Simulation summary

Task: estimate the RPBE ΔSCF on r2SCAN+rVV10 geometries result for an N atom (in C6H6N; bonded to H and C, and to 2 W of the surface) of the adsorbed product of the step aniline → NHPh* + H* (aniline dissociates at a bond to H) on bare W(110) (coverage 0.88 per nm²) (remark: its lab check passed, but had no case like this; the product may have lower forms).
Answer: core-level N 1s binding energy (from the Fermi level, calibrated to one measured line) 398.55 eV

Q: What does HSE06-D3(BJ)//r2SCAN+rVV10 give for the reaction Si-H* + Mo(C6H6)2 → Si-Mo(C6H6)(C6H6·H)* on Si(100)-(2×1):H with one H per dimer atom (slab cell with a surface area of 1.18 nm²) (remark: r2SCAN+rVV10 missed its lab check on barriers; a lower path may exist; a structure isn't fully relaxed)?
A: The transition-state energy (relative to the separated reactants) is 1.45 eV.

Q: What does rev-vdW-DF2//r2SCAN+rVV10 give for the reaction Ru(cymene)(chd) → Ru(cymene)* + chd (Ru(cymene)(chd) = (1,3-cyclohexadiene)(p-cymene)ruthenium) on amorphous Si3N4 film surface with NH2 and NH site densities of 4.3 and 4.3 nm⁻², respectively (slab cell with a surface area of 1.16 nm²) (remark: r2SCAN+rVV10 missed its lab check on barriers; a lower path may exist; its edge-sharing tetrahedra may be unusually reactive; one patch of a glass that a learned potential made; the slab has a lower form)?
A: The activation barrier (from the adsorbed state) is 2.92 eV and the transition-state energy (relative to the separated reactants) is 2.03 eV.

Task: estimate the DFT-r2SCAN result for an O atom (bonded to 1 Ga and 3 Zn; 3.59 Å from the defect) at an O vacancy (charge +2; the missing O was bonded to 2 In and 1 Ga; nearest metals In at 2.1 Å, In at 2.5 Å, Ga at 2.6 Å, Ga at 3.2 Å and Zn at 3.6 Å) in InGaZnO4 (amorphous, low density, 5.53 g/cm³) (remark: such values missed their lab check; a learned potential made the glass; includes a lasting rearrangement of the glass).
Answer: quadrupole coupling C_Q of ¹⁷O 2.65 MHz and field-gradient asymmetry η 0.27

Task: estimate the r2SCAN+rVV10 result for the etch step *ZrBr + HBr(g) → *ZrBr-Br + H (on 1 O) (HBr splitting its H-Br bond; once the site has reacted with 1 HBr) on clean (-111) facet of m-ZrO2 (A = 1.33 nm² per surface cell) (remark: the saddle covers only a later part of the step).
Answer: zero-point correction to the activation barrier (from an intermediate) 0.00 eV and zero-point correction to the transition-state energy (relative to the separated reactants) 0.02 eV

Task: estimate the scalar-relativistic r2SCAN result for the B + Zr system (two neutral atoms in free space) (lab energies for B on stationary Zr, classical scattering off the repulsive wall of the lowest electronic state found) (remark: not checked against measurements).
Answer: nuclear stopping cross section (at 112 eV) 50.6 eV Å², nuclear stopping cross section (at 336 eV) 85.4 eV Å², nuclear stopping cross section (at 1118 eV) 127 eV Å² and nuclear stopping cross section (at 3355 eV) 160 eV Å²

Q: What does r2SCAN+rVV10 give for Ge(111), with one H on each top Ge atom, after replacing 2.4 H per nm² by I (1.25 nm² cell) (remark: this method missed its lab check on level shifts)?
A: The shift of the vacuum level from the unmodified surface (against the potential deep in the slab) is 0.63 eV.

Q: What does HSE06 at r2SCAN's lattice give for the Ge–O complex (Ge_{Si}–O_{i}) in alpha-quartz SiO2 (#154) (charge state +2, C1 symmetry)?
A: The bond length O-O (at the defect) is 1.201 Å.

Q: What does rev-vdW-DF2//r2SCAN+rVV10 give for OH adsorbed on bare α-Al2O3(0001) (coverage 0.73 per nm², intact) (remark: not checked against measurements)?
A: The adsorption energy (negative if bound) is -2.39 eV.

Q: What does PBEsol on HSE06 geometries give for a Si dangling bond (backed by two Si and one Ge, a centre of the Pb family) with B in place of the Si (charge 0; 1.2 Å into the Si0.5Ge0.5 from the interface; nearest its centre are B at 0.0 Å, Si at 2.0 Å and Si at 2.0 Å) in a stack of SiO2 on Si0.5Ge0.5(001) biaxially strained to the Si lattice constant (remark: atoms' shifts narrowly missed their lab check; one small model of the interface; the alloy is an ordered stand-in)?
A: The initial-state Si 2p binding-energy shift caused by the defect (mean over 2 atoms 2.0 Å from the defect's centre) is -0.08 eV, the initial-state Ge 2p binding-energy shift caused by the defect (one atom 2.1 Å from the defect's centre) is -0.06 eV, the initial-state O 1s binding-energy shift caused by the defect (one atom 3.0 Å from the defect's centre) is -0.06 eV, the initial-state O 1s binding-energy shift caused by the defect (one atom 3.3 Å from the defect's centre) is -0.03 eV, the initial-state Ge 2p binding-energy shift caused by the defect (mean over 2 atoms 3.4 Å from the defect's centre) is -0.01 eV and the initial-state Si 2p binding-energy shift caused by the defect (one atom 3.5 Å from the defect's centre) is 0.00 eV.

Task: estimate the DFT-r2SCAN result for heavily doped InP (F-43m) with 3.12% substitution of P by Si ([Si] = 6.1×10²⁰ cm⁻³) (non-SOC calculation, ordered array of charge-neutral dopants, undoped r2SCAN+rVV10 cell parameters) (remark: not checked against measurements).
Answer: band velocity relative to the undoped band's (corrected for the array's band folding, at the Fermi surface) 1, spectral weight kept by the unfolded band (at the Fermi surface) 78 %, share of the band on Si (at the Fermi surface) 7.4 % and share of the band on the replaced atom before doping (at the Fermi surface) 2.3 %

Task: estimate the r2SCAN ΔSCF result for a Ti atom (bonded to 5 N at 1.98 to 2.17 Å; in the electrode's outer plane) in a stack of amorphous SiO2 between TiN(001) electrodes with 1.7 more O per nm² (remark: atoms' shifts narrowly missed their lab check; one small model of the interface).
Answer: core-level Ti 2p3/2 binding energy (from the Fermi level, calibrated to one measured line) 455.28 eV and core-level Ti 2p binding-energy shift (relative to the mean line inside the electrode) 0.19 eV

Q: What does LAK on r2SCAN geometries give for an O atom (bonded to 1 In and 3 Zn at 1.98 to 2.09 Å) in amorphous In-Zn oxide (In:Zn = 1:1) (defect-free, quenched sample 4) (remark: such values missed their lab check; a learned potential made the glass; the sign means little, as η is near 1)?
A: The quadrupole coupling C_Q of ¹⁷O is 3.03 MHz.

Task: estimate the DFT-PBEsol result for substitutional F on the P site in zinc-blende AlP (neutral charge state, relaxed off-site F, interstitial-vacancy-like configuration).
Answer: distance from F to Al (the 2 nearest Al among the neighbors of F and of its starting site) 1.87 Å, stretching force constant between F and Al (the 2 nearest Al among the neighbors of F and of its starting site) 3.9 eV/Å², distance from F to Al (the 3rd to 4th nearest Al among the neighbors of F and of its starting site) 3.07 Å and stretching force constant between F and Al (the 3rd to 4th nearest Al among the neighbors of F and of its starting site) 0.2 eV/Å²

Q: What does r2SCAN+rVV10//rev-vdW-DF2 give for the reaction Mo((CH3)3CN)2(N(CH3)2)2* + O* → Mo((CH3)3CN)2(CH3NCH2)(N(CH3)2)* + OH* on Mo(110) (remark: the same calculation in rev-vdW-DF2 missed its lab check)?
A: The activation barrier from the separately adsorbed reactants is 1.48 eV.

Task: estimate the transition-state theory on optB88-vdW//r2SCAN+rVV10 result for bis(dimethylamino)dimethylsilane adsorbed on bare Co(0001) slab (0.84 nm² supercell, gas pressure 10 Pa) (remark: not checked against measurements; crowded by its periodic images).
Answer: log10 of the equilibrium fractional coverage by the intact molecule, ignoring reactions (250 °C) -4.9

Q: What does scalar-relativistic ωB97M-V give for the S + Sc system (two neutral atoms in free space) (zero of energy at infinitely separated atoms, lowest electronic state obtained) (remark: not checked against measurements)?
A: The interaction energy (1 Å apart) is 75.57 eV, the interaction energy (1.1 Å apart) is 47.81 eV, the interaction energy (1.2 Å apart) is 31.15 eV, the interaction energy (1.3 Å apart) is 19.86 eV, the interaction energy (1.4 Å apart) is 11.96 eV and the interaction energy (1.5 Å apart) is 6.097 eV.

Q: What does r2SCAN+rVV10 give for (111)-oriented bixbyite-phase Y2O3 with HF adsorbed on its previously bare surface at an areal density of 4.6 nm⁻² (A = 1.94 nm² per surface cell) (remark: a rebuilt layer, which a real surface needn't reach; from a provisional projection)?
A: The mean H-O ICOHP (added H bonded to 1 O) is -9.37 eV and the mean H-O bond order ICOBI (added H bonded to 1 O) is 0.83.

Task: estimate the ωB97M-V//ωB97X-D3(BJ) result for gaseous AlCl2(OH2) (name: aquadichloroaluminium).
Answer: Al 3s share of the orbital emptied by vertical ionization 43 %, Al 3p share of the orbital emptied by vertical ionization 24 %, Cl 3p share of the orbital emptied by vertical ionization 21 %, share of the orbital emptied by vertical ionization that lies outside the free atoms' occupied shells 7 % and root-mean-square radius of the orbital emptied by vertical ionization 1.8 Å

Q: What does DFT-PBEsol give for Fe_4 cluster on monolayer WSe2 (not reacted with the substrate) (remark: the same calculation in r2SCAN+rVV10 missed its lab check; the flat form isn't level)?
A: The energy of the heaped or upright form less the flat-lying form is -0.72 eV.

Q: What does ωB97X-D3(BJ) give for the ligand redistribution SiH2Cl2(g) + Al(CH3)3(g) → SiH2ClCH3(g) + Al(CH3)2Cl(g)?
A: The activation entropy at 298 K and 1 bar (from separated reactants, singlet path) is -186.8 J/(mol K) and the zero-point contribution to the activation enthalpy (from separated reactants, singlet path) is 9.3 kJ/mol.

Task: estimate the BEEF-vdW on rescaled rev-vdW-DF2 geometries result for one S atom replacing one Si atom 2.7 Å under the Si-terminated (011) face of IrSi (unit cell with b < a < c) (remark: the same calculation in rev-vdW-DF2 missed its lab check on pure metals).
Answer: substitution energy (S taken from gaseous H2S minus H2, Si returned to solid Si) 2.28 eV

Task: estimate the LAK + Boltzmann transport with a constant mean free path result for Zr5Pb3Te (P63/mcm) (r2SCAN structure) (remark: not checked against measurements).
Answer: transverse orbital magnetoresistance Δρ/ρ (averaged over three axes, with field times mean free path at 100 T nm) 3.7 %, transverse orbital magnetoresistance Δρ/ρ (averaged over three axes, with field times mean free path at 1000 T nm) 130 %, longitudinal orbital magnetoresistance Δρ/ρ (averaged over three axes, with field times mean free path at 100 T nm) 1.7 % and longitudinal orbital magnetoresistance Δρ/ρ (averaged over three axes, with field times mean free path at 1000 T nm) 41 %

Task: estimate the HISS result for N on O's site next to interstitial H in monoclinic HfO2 (P21/c) (on the O site with 3 Hf neighbours at a mean 2.08 Å, net spin 1 μB at charge +3 and 0 μB at charge +2, in a metastable form at charge +2) (remark: one charge is never the lowest (negative U); it has rearranged away from the named sites; the pair isn't bound at some charges; such values missed their lab check).
Answer: vertical emission energy if radiative (electron capture at charge +3) 2.62 eV and vertical photoionization energy (electron release from charge +2) 5.76 eV